triclinic LaTi7Ta8C16(01-3) in P-1 by r2SCAN → surface energy per unit area 1.30 J/m²
rhombohedral LaRh3 in R-3m by r2SCAN → density 10.28 g cm⁻³, energy relative to the most stable decomposition products -1 meV/atom, crystal binding energy relative to isolated atoms 5.61 eV atom⁻¹, D(EF) 0.99 per eV per atom
tetragonal MgZnSe2 in I-42d by r2SCAN → density 4.20 g cm⁻³, energy relative to the most stable decomposition products 14 meV/atom, crystal binding energy relative to isolated atoms 3.21 eV atom⁻¹
BaSrMgTeO6 in F-43m, (111) surface by r2SCAN (remark: from the mean of two faces 0.5 eV apart) → semilocal IP 4.36 eV, semilocal EA 1.22 eV
tetragonal Nb2ReB2(301) in P4/mbm by r2SCAN → WF 4.30 eV
wurtzite lithium iodide by r2SCAN+rVV10 → CBM effective mass 0.36 mₑ
orthorhombic CaHgCd2(010) in Cmcm by r2SCAN → surface energy per unit area 0.63 J/m²
Ca7W4O19 in C2/m by HSE06 → calculated band gap Eg 4.11 eV
ilmenite-type ZnSnO3 in R-3, (0001) surface by r2SCAN+rVV10 → semilocal IP 7.04 eV, semilocal EA 4.84 eV
triclinic LaNi4Sb3O12(1-10) in P1 by r2SCAN+U+rVV10 → surface energy per unit area 1.24 J/m²
orthorhombic Hf3MoZn2 in Cmmm by r2SCAN → shear modulus G 52 GPa, Young's modulus (Y) 139 GPa
tetragonal BaLaCo4As4 in P4/mmm by r2SCAN → calculated band gap Eg 0.00 eV
monoclinic MgIrO4 in P2_1/c by HSE06 → calculated minimum direct energy gap 0.94 eV, density 7.19 g cm⁻³, energy relative to the most stable decomposition products 109 meV/atom
tetragonal PrMnGe in P4/nmm by r2SCAN → density 6.72 g cm⁻³, energy relative to the most stable decomposition products -30 meV/atom, D(EF) 0.06 per eV per atom
tetragonal Nb4MoC4(001) in I4/m by the study of adsorption in HSE06 (starting from r2SCAN's structures) → O adsorption energy (HSE06) -0.77 eV, OH adsorption energy (HSE06) -0.88 eV, HSE06 adsorption energy of O relative to that of OH 0.11 eV
rock-salt titanium mononitride by r2SCAN, Reuss's bound at 300 K → r2SCAN Reuss-averaged bulk modulus at 300 K 284.0 GPa; vs measured: bulk modulus = 277 GPa
monoclinic Ag8In7TcTe8Se8 in C2 by HSEsol → density 6.04 g cm⁻³, energy relative to the most stable decomposition products 87 meV/atom
hexagonal Zr4AlN2(0001) in P6_3/mmc by r2SCAN → r2SCAN molecular adsorption energy of H2 -0.38 eV
Sr22Nb10O47 in P1 by r2SCAN → V/N 15.5 Å3/atom
orthorhombic TiTaSi(011) in Fddd by r2SCAN (remark: on (011), O next to Ti, H to Ta and Ti) → kinetic barrier to dissociation of surface-bound H2O with the r2SCAN meta-GGA 0.28 eV, r2SCAN dissociative adsorption energy of H2O (adjacent fragments) -2.47 eV, r²SCAN transition state energy for dissociative chemisorption of H2O -0.79 eV
LiTaWO6 in P-421m, (001) surface by r2SCAN+rVV10 → surface energy per unit area 0.44 J/m²
Ga2Te5 in I4/m by HSE06 → formation energy -0.31 eV atom⁻¹
hexagonal Hf6NiBi2 in P-62m by r2SCAN → V/N 21.3 Å3/atom
trigonal La7Ti8VSb8O48(10-11) in P312 by r2SCAN (remark: may be polar) → surface energy per unit area 0.92 J/m²